According to optB88-vdW, Pb2SnGeCl8 (space group P2/m) (remark: doubtful: the cell and its end members may not have kept one structure) has a mixing energy relative to PbSnCl₄ and PbGeCl₄ in the R-3m structure of 2.300 meV/atom.